DFT results

According to r²SCAN+D3(BJ), WTiSe3Te [P3m1] has a density of 7.397 g/cm³, a mean distance to the nearest neighbour of 2.595 Å, a lattice constant a of 3.412 Å, a lattice constant c of 26.55 Å and a mean distance from the Ti site to its 6 nearest neighbours of 2.638 Å.

According to HSE06, NaTe [R3m] has a density of 3.852 g/cm³, a mean distance to the nearest neighbour of 3.002 Å, a lattice constant a of 4.995 Å, a lattice constant c of 18.03 Å and a mean distance from the Te site to its first shell of neighbours of 2.813 Å.

According to r²SCAN, Cd3S2Se [R3m] has a density of 5.015 g/cm³, a mean distance to the nearest neighbour of 2.562 Å, a lattice constant a of 4.217 Å, a lattice constant c of 61.96 Å and a mean distance from the Cd site to its 4 nearest neighbours of 2.583 Å.

At the r²SCAN level, AlTi2YC [P4/mmm] shows a density of 4.306 g/cm³, a mean distance to the nearest neighbour of 2.358 Å, a lattice constant a of 4.271 Å, a lattice constant c of 4.728 Å, a mean distance from Y to its 2 nearest neighbours of 2.364 Å and a mean distance from Ti to its 2 nearest neighbours of 2.135 Å.

According to r²SCAN, Nb2Ta2As5P3 [P1] has a density of 8.093 g/cm³, a mean distance to the nearest neighbour of 2.547 Å, a lattice constant a of 4.892 Å, a lattice constant b of 6.737 Å, a lattice constant c of 6.987 Å and a mean distance from As to its 6 nearest neighbours of 2.691 Å.

At the r²SCAN level, Ga2InSbAs2 [Cm] shows a density of 5.482 g/cm³, a mean distance to the nearest neighbour of 2.517 Å, a lattice constant a of 13.94 Å, a lattice constant b of 4.217 Å, a lattice constant c of 5.985 Å and a β of the conventional cell of 115.1 °.

According to r²SCAN, Ga3Al3P2Bi4 [P3m1] has a density of 5.894 g/cm³, a mean distance to the nearest neighbour of 2.556 Å, a lattice constant a of 4.267 Å, a lattice constant c of 21.23 Å and a mean distance from the Bi site to its 4 nearest neighbours of 2.695 Å.

According to r²SCAN, Al7Ba2Si [P-4m2] has a density of 3.501 g/cm³, a mean distance to the nearest neighbour of 2.857 Å, a lattice constant a of 4.597 Å, a lattice constant c of 11.03 Å and a mean distance from the Si site to its 4 nearest neighbours of 2.664 Å.

According to r²SCAN, Ca2CdZnSe4 [R3m] has a density of 3.932 g/cm³, a mean distance to the nearest neighbour of 2.623 Å, a lattice constant a of 4.361 Å, a lattice constant c of 44.13 Å and a mean distance from the Ca site to its 4 nearest neighbours of 2.788 Å.

At the r²SCAN level, ZrNa2K2S3Se [Cm] shows a density of 2.036 g/cm³, a mean distance to the nearest neighbour of 2.675 Å, a lattice constant a of 9.851 Å, a lattice constant b of 9.706 Å, a lattice constant c of 8.182 Å and a β of the conventional cell of 125.5 °.

At the r²SCAN level, InCoPdSc [F-43m] shows a density of 8.162 g/cm³, a mean distance to the nearest neighbour of 2.780 Å, a lattice constant a of 6.420 Å and a mean distance from the Pd site to its 8 nearest neighbours of 2.780 Å.

At the HSE06 level, BiAlNaH [P6_3mc] shows a density of 4.566 g/cm³, a mean distance to the nearest neighbour of 2.170 Å, a lattice constant a of 4.397 Å, a lattice constant c of 11.29 Å and a mean distance from the Bi site to its 3 nearest neighbours of 2.742 Å.

According to r²SCAN, Li2NaP [Fm-3m] has a density of 1.877 g/cm³, a mean distance to the nearest neighbour of 2.691 Å, a lattice constant a of 6.215 Å and a mean distance from the P site to its 8 nearest neighbours of 2.691 Å.

At the r²SCAN+rVV10 level, GeTe2 [P6_3mc] shows a density of 6.664 g/cm³, a mean distance to the nearest neighbour of 2.855 Å, a lattice constant a of 4.039 Å, a lattice constant c of 11.56 Å and a mean distance from the Ge site to its 6 nearest neighbours of 2.863 Å.

At the r²SCAN level, HfCdSb [P4/nmm] shows a density of 9.740 g/cm³, a mean distance to the nearest neighbour of 2.930 Å, a lattice constant a of 4.448 Å, a lattice constant c of 7.113 Å and a mean distance from the Cd site to its 9 nearest neighbours of 3.107 Å.

At the r²SCAN level, InV4SiC2 [P-6m2] shows a density of 6.298 g/cm³, a mean distance to the nearest neighbour of 2.197 Å, a lattice constant a of 2.983 Å, a lattice constant c of 12.68 Å and a mean distance from the Si site to its 12 nearest neighbours of 2.758 Å.

At the r²SCAN+rVV10 level, MoPtTe4 [P-6m2] shows a density of 8.561 g/cm³, a mean distance to the nearest neighbour of 2.719 Å, a lattice constant a of 3.660 Å, a lattice constant c of 13.40 Å and a mean distance from the Pt site to its 6 nearest neighbours of 2.692 Å.

At the PBEsol level, Ag4FrBr5 [Immm] shows a density of 6.263 g/cm³, a mean distance to the nearest neighbour of 2.780 Å, a lattice constant a of 4.070 Å, a lattice constant b of 6.652 Å, a lattice constant c of 20.64 Å and a mean distance from the Ag site to its 6 nearest neighbours of 2.982 Å.

At the r²SCAN level, VSi [P213] shows a density of 5.019 g/cm³, a mean distance to the nearest neighbour of 2.377 Å, a lattice constant a of 4.711 Å and a mean distance from the V site to its 13 nearest neighbours of 2.696 Å.

According to r²SCAN, AlW5 [P4/mmm] has a density of 16.70 g/cm³, a mean distance to the nearest neighbour of 2.720 Å, a lattice constant a of 3.206 Å, a lattice constant c of 9.155 Å and a mean distance from the W site to its first shell of neighbours of 2.852 Å.

At the r²SCAN level, Mg8Te7O [P3m1] shows a density of 3.855 g/cm³, a mean distance to the nearest neighbour of 2.534 Å, a lattice constant a of 8.833 Å, a lattice constant c of 7.036 Å, a mean distance from Te to its 4 nearest neighbours of 2.796 Å and a mean distance from O to its 4 nearest neighbours of 2.096 Å.

According to r²SCAN, Ti2ScNaO6 [R3] has a density of 3.949 g/cm³, a mean distance to the nearest neighbour of 1.923 Å, a lattice constant a of 5.248 Å, a lattice constant c of 13.73 Å and a mean distance from Ti to its 6 nearest neighbours of 1.990 Å.

According to r²SCAN, φ-In2Ag has a density of 8.323 g/cm³ and a mean distance from In to its 15 nearest neighbours of 3.374 Å.

At the r²SCAN level, PtPd [P-6m2] shows a density of 16.51 g/cm³, a mean distance to the nearest neighbour of 2.735 Å, a lattice constant a of 2.735 Å, a lattice constant c of 4.680 Å and a shortest distance from Pt to another atom of 2.735 Å.

At the r²SCAN level, Au5Pd3Pt4 [Cm] shows a density of 17.99 g/cm³, a mean distance to the nearest neighbour of 2.799 Å, a lattice constant a of 9.739 Å, a lattice constant b of 5.621 Å, a lattice constant c of 7.028 Å and a β of the conventional cell of 90.21 °.

According to r²SCAN, HfTi5CN5 [P3m1] has a density of 6.942 g/cm³, a mean distance to the nearest neighbour of 2.139 Å, a lattice constant a of 3.045 Å, a lattice constant c of 14.89 Å and a mean distance from the Hf site to its 6 nearest neighbours of 2.208 Å.

According to HSE06, CuAgIn2S2Se2 [P1] has a density of 5.228 g/cm³, a mean distance to the nearest neighbour of 2.438 Å, a lattice constant a of 5.841 Å, a lattice constant b of 5.846 Å, a lattice constant c of 7.097 Å and a mean distance from Ag to its 4 nearest neighbours of 2.608 Å.

According to HSE06, ordered MgS0.2Se0.8 [R3m] has a density of 3.044 g/cm³, a mean distance to the nearest neighbour of 2.536 Å, a lattice constant a of 4.167 Å, a lattice constant c of 51.09 Å and a mean distance from the Mg site to its 4 nearest neighbours of 2.553 Å.

According to r²SCAN, Au2ZnMgK2Se4 [C222] has a density of 5.389 g/cm³, a mean distance to the nearest neighbour of 2.674 Å, a lattice constant a of 6.272 Å, a lattice constant b of 13.79 Å, a lattice constant c of 6.253 Å and a mean distance from Mg to its 4 nearest neighbours of 2.601 Å.

According to PBEsol, InAgSb [Ima2] has a density of 8.390 g/cm³, a mean distance to the nearest neighbour of 2.931 Å, a lattice constant a of 5.705 Å, a lattice constant b of 6.937 Å, a lattice constant c of 6.891 Å and a mean distance from the Sb site to its 15 nearest neighbours of 3.388 Å.

According to r²SCAN, Zn4CuHf [P6/mmm] has a density of 9.405 g/cm³, a mean distance to the nearest neighbour of 2.566 Å, a lattice constant a of 4.215 Å, a lattice constant c of 5.779 Å and a mean distance from the Cu site to its 14 nearest neighbours of 2.796 Å.

According to HSE06, Al6InP4Sb3 [Cm] has a density of 3.702 g/cm³, a mean distance to the nearest neighbour of 2.448 Å, a lattice constant a of 13.70 Å, a lattice constant b of 4.101 Å, a lattice constant c of 12.28 Å and a β of the conventional cell of 95.48 °.